HISS gives the beryllium-vacancy pair (Be_Ga–Vac_Ga) in wurtzite GaN (net spin 2 μB at charge +2 and 1 μB at charge +1) (remark: the same atoms are lower as another defect; this method missed its lab check) a (+/2+) charge transition level above the VBM of 1.05 eV and a (+/2+) charge transition level below the CBM of 3.01 eV.